First-principles data

Q: What does r2SCAN on r2SCAN+rVV10 geometries give for an O atom (in C4H10O2Sb; bonded to C and Sb) of the adsorbed product of the step O-H* + Sb(OEt)3 → O-Sb(OEt)2* + EtOH on OH-terminated α-cristobalite SiO2(101) bearing 4.9 single Si–OH groups per square nanometer (surface concentration Γ = 0.61 nm⁻²) (remark: the product may have lower forms; less sure, as electrons probably drifted into a level that the hole pulls down)?
A: The Q_Bader of O (final state, incl. core-hole charge) is -0.70 e and the Bader electrons gained by the adsorbate upon core-hole creation (overestimates the charge transfer) is 0.13.

Task: estimate the DFT-r2SCAN result for substitutional La on the Zr site complexed with substitutional Cl on the O site in monoclinic ZrO2 (0 charge state, on the oxygen site with 3 zirconium neighbors between 2.05 and 2.16 Å).
Answer: Bader atomic charge at a single O site (distance to defect centre: 5.3 Å) -1.30 e and Bader atomic charge at a single Zr site (distance to defect centre: 5.7 Å) 2.65 e

Task: estimate the r2SCAN on r2SCAN+rVV10 geometries result for a surface O atom (bonded to 2 Hf, and to Si of the adsorbate; level with the adsorbate-free surface's top heavy atom) beside reacted SiH3(NiPr2) (split into C6H16NSi (on Hf and O) and H (on Hf)) on bare monoclinic HfO2(001) (coverage 0.95 per nm²) (remark: the surface is metastable, as it has a lower form; other products may be lower).
Answer: ground-state q_Bader(O) -1.51 e and Q_Bader of O (final state, incl. core-hole charge) -0.90 e